| compound | case | theory | remark | a$_{iso}$(¹⁰⁷Ag) [MHz] | ¹⁰⁷Ag dipolar hyperfine coupling T (A$_∥$ = a$_{iso}$ + 2T) [MHz] |
|---|---|---|---|---|---|
| zincite (ZnO) | complex formed by silver replacing zinc and silicon replacing zinc, charge +2, spin 1/2, about C1 symmetry, nucleus: Ag with 3 O at 2.06 to 2.13 Å, part of the defect and with the most spin | DD-PBE0 on HSE06 geometries | transition-metal guests' couplings missed their lab check; the orbital term is left out, and may be large | 92.3 | 27.2 |